Computed values

RPBE on r2SCAN geometries run on Si(111):F (1 F on each outermost Si), recoil ejection of SiF from the surface, kick along the outward normal to the group SiF as a whole, which has 3 Si-Si bonds to the surface and whose Si lies 1.61 Å below the highest atom, 1.15 nm² cell at 0 K (remark: the same calculation in r2SCAN missed its lab check on differences between elements' cohesive energies) finished: rigid separation energy of neutral SiF from the surface (no atoms relaxed) = 5.19 eV